Simulation summary

[r²SCAN] Y3PdAg2 (C2/m): cell volume per atom = 23 Å³/atom
[PET-OMat-S (machine-learned potential)] chalcopyrite ZnSnP2 (No. 122), -1.5% strain applied along the [110] axis: cell volume per atom = 23 Å³/atom
[LDA] BaZnGe3 (No. 107): heat of formation = -0.4 eV per atom
[PBEsol0] In5Al2As5P2 (No. 160): computed smallest direct gap = 1.598 eV